Task: estimate the r2SCAN ΔSCF on r2SCAN+rVV10 geometries result for an N atom (in C8H24N4Ta; bonded to 2 C and Ta) of the adsorbed product of the step Ta(NMe2)5 → Ta(NMe2)4* + NMe2* on adsorbate-free Ru(0001) (coverage 0.99 per nm²) (remark: not checked against measurements; the product may have lower forms; the hole is probably overscreened in this small cell; a charge-transfer final state, so the main line may lie higher).
Answer: N 1s BE shift (adsorbate-free surface WF added, ref. avg. of inequivalent N atoms bonded to 2 C and Ta in PDMAT gas) 0.42 eV and final-state (screening) part of the N 1s shift (relative to N bonded to 2 C and Ta in gaseous Ta(NMe2)5, the mean over its unlike such atoms, after adding the adsorbate-free surface's work function) -1.64 eV

Task: estimate the rev-vdW-DF2 result for splitting of chemisorbed SiCl3CH3 into adsorbed SiCl2CH3 and a chlorine adatom on Si-terminated NbSi2(10-12).
Answer: breaking Si-Cl bond distance at the TS 2.22 Å, modulus of the imaginary harmonic frequency of the transition structure on a rigid slab 107 cm⁻¹, net Bader charge of the adsorbate at the transition state -0.27 e and change in forward activation energy on including zero-point energy -0.01 eV

Q: What does DFT-PBEsol give for Zr-substituted anatase TiO2 (3 Zr on Ti sites per 8 formula units) (one quasi-random cell, stress-free, space group P2, the ideal anatase cell's axes a ≤ b) (remark: not checked against measurements; the cell is polar, so this may be a frozen ferroelectric's response; includes local shifts around the defects)?
A: The ionic polarization calculated from formal charges is 2.0 μC/cm².

Task: estimate the RPBE//rev-vdW-DF2 result for CH3CHCHC(CH3)O on Al-terminated θ-CuAl2(001) (remark: the same calculation in rev-vdW-DF2 missed its lab check).
Answer: E_ad (negative = bound) -1.19 eV and formation energy w.r.t. CH4(g) + H2O(g) + H2(g) 4.78 eV

Task: estimate the RPBE//rev-vdW-DF2 result for the reaction cyclo[C(CHCH3)CHCHCHCH]* → cyclo[C(CHCH2)CHCHCHCH]* + H* on Ir(211).
Answer: forward activation barrier from the adsorbed reactant 0.51 eV and transition-state energy referenced to the vapour-phase reactant -1.61 eV

Q: What does DFT (r2SCAN) give for an Ba atom inserted into amorphous Si3N4 (charge 0, mean over cells) (remark: a learned potential made the glass; the guest binds to a flaw of the glass in some cells)?
A: The Bader atomic charge of Ba at the migration starting point is 1.50 e, the total spin moment at the initial state (IS) of the hop is 0 Bohr magnetons, the d_NN(Ba) in the initial state of migration is 2.56 Å and the strain energy of the glass in the initial state of migration is 4.98 eV.

Task: estimate the DFT (r2SCAN) result for wurtzite-structure AlN with 25% of its cation sites occupied by Lu (stress-free, one quasi-random Al36Lu12N48 cell, single domain) (remark: the same calculation in r2SCAN+rVV10 missed its lab check).
Answer: d33 piezoelectric coefficient 11.9 pm/V, d31 piezoelectric coefficient -4.8 pm/V, d15 piezoelectric coefficient -3.1 pm/V and d33,f piezo coefficient of a clamped thin film (c-axis direction) 7.43 pm/V

Task: estimate the rev-vdW-DF2 result for Ta(CH3)2 on Si-terminated TaSi2(10-12) (remark: this method missed its lab check).
Answer: formation energy, ΔE_form, using solid Ta, CH4 gas and H2 gas as references 1.01 eV